Calculations on the (1 1 2) facet of Ca-Mg-Pd compound Ca₂MgPd₂ (space group Immm, no. 71) with the study of adsorption in the RPA (on RPBE's orbitals and structures) yield a RPA energy of CO bound to a single surface atom minus that at its lowest-energy other site of -0.05 eV and an E(top) − E(best other site) for H in the RPA of -0.05 eV. With the study of adsorption in the RPA (on RPBE's orbitals and structures), we obtain for a L12 Pt₃Sn(1 1 1) slab (space group Pm3̄m, no. 221) a RPA energy of CO bound to a single surface atom minus that at its lowest-energy other site of -0.06 eV and an E(top) − E(best other site) for H in the RPA of 0.22 eV. Calculations on a B19 MoRh(1 0 0) slab (sites: 2) with the study of adsorption in the RPA (on RPBE's orbitals and structures) yield a RPA energy of CO bound to a single surface atom minus that at its lowest-energy other site of 0.02 eV. Calculations on the (001) surface of Ca2CuAg (space group Amm2) with the study of adsorption in the RPA (on RPBE's orbitals and structures) yield a RPA energy of CO bound to a single surface atom minus that at its lowest-energy other site of 0.15 eV. With the study of adsorption in the RPA (on RPBE's orbitals and structures), we obtain for a hcp Ru(0001) slab (space group P6₃/mmc, no. 194) (sites: 2) a RPA energy of CO bound to a single surface atom minus that at its lowest-energy other site of -0.18 eV. With the study of adsorption in the RPA (on RPBE's orbitals and structures), we obtain for the (011) surface of MnP-type IrSi (space group Pnma) a RPA energy of CO bound to a single surface atom minus that at its lowest-energy other site of -0.26 eV. Calculations on the (1 2 1) facet of Ag-In compound Ag₄In (space group I4/m, no. 87) with the study of adsorption in the RPA (on RPBE's orbitals and structures) yield a RPA energy of CO bound to a single surface atom minus that at its lowest-energy other site of -0.22 eV. Calculations on the (001) surface of RuAuBe2 (space group P4/mmm) with the study of adsorption in the RPA (on RPBE's orbitals and structures) yield a RPA energy of CO bound to a single surface atom minus that at its lowest-energy other site of -0.46 eV. With the study of adsorption in the RPA (on RPBE's orbitals and structures), we obtain for an AuCu3-type TmPt₃(1 1 1) slab (sites: 2) a RPA energy of CO bound to a single surface atom minus that at its lowest-energy other site of 0.04 eV. Calculations on a L12 TaRh₃(1 1 1) slab with the study of adsorption in the RPA (on RPBE's orbitals and structures) yield a RPA energy of CO bound to a single surface atom minus that at its lowest-energy other site of 0.16 eV. Calculations on the (1 1 0) facet of Ni-Ti-Al compound Ni₂TiAl (space group Fm3̄m, no. 225) with the study of adsorption in the RPA (on RPBE's orbitals and structures) yield a RPA energy of CO bound to a single surface atom minus that at its lowest-energy other site of 0.67 eV. Calculations on the (0 0 1) facet of Cu-Au compound Cu₂Au₃ (space group I4/mmm, no. 139) with the study of adsorption in the RPA (on RPBE's orbitals and structures) yield a RPA energy of CO bound to a single surface atom minus that at its lowest-energy other site of -0.25 eV.